LiAgTe (F$\bar{4}$3m); GGA-PBEsol (remark: without LO-TO splitting); top optical phonon 208 cm-1
TiV$_2$Mo (Fm$\bar{3}$m); PET-OMat-S (machine-learned potential) (remark: without LO-TO splitting); top optical phonon 259 cm-1
SrMgMnPt$_2$ (I$\bar{4}$m2); PET-OMat-S (machine-learned potential) (remark: not the ground state; without LO-TO splitting); top optical phonon 270 cm-1
TlPF$_6$ (R$\bar{3}$), on the lattice of TlAsF6; GGA-PBEsol (remark: without LO-TO splitting); top optical phonon 779 cm-1